DFT (r2SCAN) predicts that a Sn-for-Fe substitution in B2 iron monosilicide (6.25% Sn-doped) has a lattice constant a of 2.776 Å, a mean distance from the doped site to its 8 nearest neighbours of 2.589 Å and a change in volume per atom of 5.519 %.